DD-r²SCAN predicts that the Al_{La} defect in hexagonal La2O3 (net magnetization 0 μB (q = 0), 1 μB (q = -1)) (remark: depends on the cell's size; from an extrapolated curve; such values missed their lab check) has a Franck–Condon shift d_FC in charge state -1, from the geometry of charge state 0 of 0.97 eV and a dimensionless Huang–Rhys coupling constant S for the defect relaxing in charge state -1 from its charge 0 geometry of 29.